DFT results

Crystal & Symmetry & Case & Functional & Remark & Result \\
\hline
YCoGa5 & P4/mmm & r2SCAN structure & r2SCAN & - & G/A (ballistic) across (001) 0.324 ×10¹⁵ S/m²; G/A (ballistic) across (100) 0.477 ×10¹⁵ S/m²; G/A (ballistic) across (110) 0.513 ×10¹⁵ S/m²; G/A (ballistic) across (101) 0.456 ×10¹⁵ S/m²; G/A (ballistic) across (111) 0.489 ×10¹⁵ S/m² \\
Lu3Ir & Pnma & r2SCAN structure, axes c < a < b & r²SCAN+SOC & - & G/A (ballistic) across (111) 0.189 ×10¹⁵ S/m² \\
ScCuSi & Pnma & r2SCAN structure, axes b < a < c & r2SCAN & - & G/A (ballistic) across (111) 0.229 ×10¹⁵ S/m² \\
hexagonal Rh6MgAs4 & P-6m2, no. 187 & geometry optimized at the r²SCAN level & r2SCAN & - & G/A (ballistic) across (0001) 0.338 ×10¹⁵ S/m²; G/A (ballistic) across (10-10) 0.328 ×10¹⁵ S/m²; G/A (ballistic) across (11-20) 0.333 ×10¹⁵ S/m²; G/A (ballistic) across (10-11) 0.342 ×10¹⁵ S/m² \\
tetragonal Ni2BaP4 & - & geometry optimized at the r²SCAN level & r2SCAN & - & G/A (ballistic) across (001) 0.356 ×10¹⁵ S/m²; G/A (ballistic) across (100) 0.372 ×10¹⁵ S/m²; G/A (ballistic) across (110) 0.412 ×10¹⁵ S/m²; G/A (ballistic) across (101) 0.390 ×10¹⁵ S/m²; G/A (ballistic) across (111) 0.408 ×10¹⁵ S/m² \\
orthorhombic PdMg2La & Cmcm, no. 63 & r²SCAN meta-GGA geometry, axes labelled b, c, a from longest to shortest & PBEsol & - & G/A (ballistic) across (001) 0.355 ×10¹⁵ S/m²; G/A (ballistic) across (100) 0.467 ×10¹⁵ S/m²; G/A (ballistic) across (010) 0.238 ×10¹⁵ S/m²; G/A (ballistic) across (110) 0.442 ×10¹⁵ S/m²; G/A (ballistic) across (101) 0.449 ×10¹⁵ S/m²; G/A (ballistic) across (011) 0.325 ×10¹⁵ S/m² \\
HfCuGa & P63/mmc & r2SCAN structure & PBEsol & the lattice has imaginary phonons at 295 K in one or more functionals & G/A (ballistic) across (0001) 0.760 ×10¹⁵ S/m²; G/A (ballistic) across (10-10) 0.649 ×10¹⁵ S/m²; G/A (ballistic) across (11-20) 0.669 ×10¹⁵ S/m²; G/A (ballistic) across (10-11) 0.734 ×10¹⁵ S/m² \\
B31 RhSi & - & r2SCAN-relaxed structure, b < a < c & PBEsol & - & G/A (ballistic) across (001) 0.236 ×10¹⁵ S/m²; G/A (ballistic) across (100) 0.119 ×10¹⁵ S/m²; G/A (ballistic) across (010) 0.379 ×10¹⁵ S/m²; G/A (ballistic) across (110) 0.334 ×10¹⁵ S/m²; G/A (ballistic) across (101) 0.178 ×10¹⁵ S/m²; G/A (ballistic) across (011) 0.360 ×10¹⁵ S/m² \\
LaIrGe3 & I4mm & r2SCAN structure & HSE06 & - & G/A (ballistic) across (001) 0.361 ×10¹⁵ S/m²; G/A (ballistic) across (100) 0.303 ×10¹⁵ S/m²; G/A (ballistic) across (110) 0.300 ×10¹⁵ S/m²; G/A (ballistic) across (101) 0.326 ×10¹⁵ S/m²; G/A (ballistic) across (111) 0.310 ×10¹⁵ S/m² \\
SrNbO3 & Pnma & r2SCAN structure, axes a < c < b & PBEsol & - & G/A (ballistic) across (111) 0.499 ×10¹⁵ S/m² \\
CaPb3 & Pm-3m & r2SCAN structure & HSE06 & the lattice has imaginary phonons at 295 K in one or more functionals & G/A (ballistic) across (001) 0.309 ×10¹⁵ S/m²; G/A (ballistic) across (110) 0.334 ×10¹⁵ S/m²; G/A (ballistic) across (111) 0.339 ×10¹⁵ S/m² \\
Sr3Tl5 & Cmcm & r2SCAN structure, axes b < a < c & r²SCAN+SOC & - & G/A (ballistic) across (001) 0.161 ×10¹⁵ S/m²; G/A (ballistic) across (100) 0.170 ×10¹⁵ S/m²; G/A (ballistic) across (010) 0.191 ×10¹⁵ S/m²; G/A (ballistic) across (110) 0.188 ×10¹⁵ S/m²; G/A (ballistic) across (101) 0.170 ×10¹⁵ S/m²; G/A (ballistic) across (011) 0.183 ×10¹⁵ S/m² \\